Simulation summary

r2SCAN+rVV10//rev-vdW-DF2 predicts that the reaction Si2H6* → SiH3SiH2* + H* on Co/Si-terminated CoSi(100) precovered with 1.9 (EtCp) per nm² (1.56 nm² cell) (remark: the same calculation in rev-vdW-DF2 missed its lab check on clean surfaces' barriers; it may split as it lands; the slab's lower magnetic state isn't used) has an activation energy (E_a) relative to the adsorbed reactant state of 0.23 eV. r2SCAN molecular dynamics predicts that a primary knock-on phosphorus atom in indium monophosphide (space group F-43m, cubic) (T = 0 K, N = 144 atoms, CN = 4 (In), PKA direction [0.75 0.4 1], 54° off the PKA→In bond vector, impact parameter b = 1.4 Å to P 3.9 Å ahead) (remark: may be off, as a trajectory didn't conserve energy well) has a highest kinetic energy reached by any atom except the primary knock-on atom after a recoil of 10.9 eV of 0.6 eV. DD-r2SCAN gives Si on C's site next to a vacancy of C in C (space group Fd-3m) (net spin 1 μB at charge -1 and 0 μB at charge -2) a ΔQ in the one-dimensional configuration coordinate diagram (-1/-2) of 0.26 amu^½ Å and a largest single-atom relaxation between charge states -1 and -2 of 0.04 angstrom. rev-vdW-DF2 predicts that the inward H diffusion step at the RuAl(110) surface terminated by Al and Ru (H coverage 10.5 nm⁻² (8 per cell), least strongly bound atom, lowest-energy subsurface site at depth ≤ 2.15 Å → lowest-energy site at depth 2.15–4.3 Å, others stay on the surface) (remark: not checked against measurements) has an overall energy barrier without zero-point correction of 0.14 eV, a zero-point energy correction to the barrier of -0.05 eV and a pre-exp. factor (300 °C) of 1e+13 s⁻¹. PBEsol predicts that interstitial N diffusion along the (101) twin boundary in MnP-type NiSi (remark: not checked against measurements; a path might leave an antisite behind; some host atoms leave their sites in the lowest form) has a migration barrier along [010] of 1.40 eV, a minimum migration barrier over directions, relative to the bulk value of 0.66 eV and a migration barrier in the easiest direction minus the bulk's, plus the segregation energy of -0.87 eV. HSE06 gives V_Si near the interface of HfO₂ over SiO₂ on Si(001) (in Si, 4.4 Å from interface 1 (upper Si(001) face in contact with SiO₂), site coordinated by 4 Si) (remark: one site in one model; a nearby site is lower; a lower state of another sort isn't counted; the defect moves or rebonds away from this site; this method missed its lab check) an energy of the -1/-2 charge transition level above the valence-band maximum of silicon of 0.97 eV, an E_C − E_t (-1/-2, Si) of 0.16 eV, a thermodynamic transition level ε(-1/-2) relative to the valence band maximum of amorphous SiO₂ of 4.93 eV, a trap depth below the conduction band of amorphous SiO₂, -1/-2 transition of 2.54 eV, a thermodynamic transition level ε(-1/-2) relative to the valence band maximum of amorphous HfO₂ of 4.17 eV and a trap depth below the conduction band of amorphous HfO₂, -1/-2 transition of 1.38 eV. r²SCAN predicts that Nb diffusion by exchange with a vacancy in nickel monoaluminide (space group Pm-3m, cubic) (Al-site substitutional–vacancy pair, vacancy also on the Al site) (remark: this method missed its lab check; an upper bound) has an activation energy for diffusion with a frozen-in vacancy concentration of 1.79 eV. PBEsol gives the band of the rock of CH3 bonded to Si (mixed with the antisymmetric Si-C stretch of CH3 bonded to Si; the lower in wavenumber of 2 such; 2 modes per cell) at the reacting site after the step O-H* + SiMe3(NMe2) → O-SiMe3* + HNMe2 on AlN(10-10) passivated with one OH group on every outermost Al and one H atom on every outermost N (cell area 0.9 nm²) (remark: not checked against measurements; the product may have lower forms) a surface-normal component of the infrared intensity per cell of 4.7 km/mol. r²SCAN predicts that a Zn atom (with a share of the trapped electrons; neighbours O at 1.93, 1.97 and 2.16 Å; nearest metal Zn at 2.38 Å; 1.95 Å from the defect) at an O vacancy (charge 0; the missing O was bonded to 5 Zn; nearest metals Zn at 1.9 Å, Zn at 2.0 Å, Zn at 2.1 Å, Zn at 2.4 Å and Zn at 2.6 Å) in amorphous Ga-Zn-O with Ga:Zn = 1:5 (remark: not checked against measurements; a learned potential made the glass; with the core hole its sign may differ) has a Zn 1s binding energy shift in the initial-state approximation, relative to the Zn mean in the pristine film of 0.90 eV and a change in the atom's initial-state Zn 1s binding energy on introducing the defect of 0.49 eV. r2SCAN+rVV10 predicts that an isolated Bi adatom on the bare MgO(100) surface has a nearest O neighbor distance at the minimum-energy binding site of 2.29 angstrom, a vertical adatom height in the most favourable adsorption site, referenced to the clean surface's outermost atom of 2.38 angstrom, a Bader charge at the preferred adsorption site of -0.18 e and an adatom local spin magnetic moment, magnitude, by Hirshfeld analysis at the energetically most favourable site of 0.80 Bohr magnetons. a mean-field microkinetic model on optB88-vdW//rev-vdW-DF2 (worse than guessing on published processes) predicts that TaSi₂ growth by thermal ALD on the silicon-terminated (10-12) surface of TaSi₂ with Ta((CH₃)₃CN)(N(CH₃)₂)3 as the first precursor and SiH₃CH₃ as the second (doses: 10 Pa for 2 s then 100 Pa for 10 s, with 5 s purges) (remark: this model missed its lab check; growth from the precursor alone may be false; the model has no sink for the precursor's carbon, so any that stays limits growth; saturation is unsure, as dense layers rebuild the surface; no growth of TaSi2, with solid Si3N4 favoured; that may be false, as this functional puts deposition too far uphill; the precursor alone deposits more if its residues can form a compound; not yet steady) has a net Si loading per cycle at T = 400 °C of 0.040 atoms/nm² and a net Ta loading per cycle at T = 400 °C of 0.020 atoms/nm². r2SCAN on HSE06 geometries predicts that Rh on Ti's site in rutile TiO2 (space group P42/mnm) (charge +1, spin 1, about Cs symmetry, nucleus: Ti with 6 O at 1.92 to 2.04 Å, 2.99 Å from the atom with the most spin, mean of 2 alike) has an integrated spin magnetization in the atom's Voronoi volume of -0.007 electrons.